Crystal, Symmetry, Functional, Result
K₂Ca(SO₄)₂·H₂O, No. 11, r2SCAN, b-axis electron effective mass 0.54 m_0; m_e* (20° from a*) 0.55 m_0; m_e* at 20° from c 0.58 m_0
C₁₂H₉Cl₄NO₂, No. 2, r2SCAN+rVV10, m_e* (13° from [100]) 11 m_0; effective mass m_n* for electrons 19° away from [110] 44 m_0
TlSb(SO₄)₂, No. 147, r2SCAN, m_n* parallel to the (001) plane 2.1 m_0; m_e*[001] 1.6 m_0
CsK2VCl6, R3, r2SCAN+U+rVV10, m_n* parallel to the (001) plane 22 m_0; m_e*[001] 32 m_0
CaTiF₆ (calcium hexafluorotitanate), No. 148, r2SCAN, m_n* parallel to the (001) plane 12 m_0; m_e*[001] 10 m_0
Cs₂LiAgCl₄, No. 99, r2SCAN+rVV10, m_n* parallel to the (001) plane 0.41 m_0; m_e*[001] 0.47 m_0
C₁₄H₁₄N₄O₇, No. 4, r2SCAN+rVV10, b-axis electron effective mass 2.2 m_0; a-axis electron effective mass 4.6 m_0
Na₂Ca₃NpS₆, No. 12, r2SCAN, effective mass m_n* for electrons 5° away from [101] 2.5 m_0; b-axis electron effective mass 16 m_0; effective mass m_n* for electrons 4° away from [101̄] 40 m_0